* MnFe5Al6 (P4/mmm), +1.12% shear strain between [110] and [001]: GGA-PBEsol magnetic moment 0.45 μB per atom
* CuAs2O6 (P-1), -1.6% uniaxial strain along [010]: rev-vdW-DF2 magnetic moment 0.11 μB per atom
* Sn3VS7Se (P3m1), -2% biaxial strain in the (0001) plane: HSE06+D3(BJ) magnetic moment 0.08 μB per atom
* Fe2MnB4 (Immm): HSE06 hybrid DFT magnetic moment 1.01 μB per atom
* IrCr5 (P4/mmm), +3% biaxial strain in the (001) plane: AM05 (remark: doubtful: the smearing may have much effect on the result) magnetic moment 0.22 μB per atom
* InPd6V (P4/mmm): r²SCAN+SOC magnetic moment 0.14 μB per atom
* Mn3TaZr2 (P4/mmm), +1.6% uniaxial strain along [001]: optPBE-vdW magnetic moment 0.17 μB per atom
* Co4Y2SiGe (Amm2), spins alternating (100) planes: GGA-PBEsol magnetic moment 0.05 μB per atom
* SmOCl (R-3m): GGA-PBEsol magnetic moment 1.67 μB per atom
* VMnLi4As3O12 (P1): HSE06 hybrid DFT magnetic moment 0.33 μB per atom
* GaCo3Mn2 (P-3m1): GGA-PBEsol magnetic moment 1.33 μB per atom
* Pd5Pt2Fe2Mn (P4mm), -0.8% biaxial strain in the (001) plane: GGA-PBEsol magnetic moment 1.16 μB per atom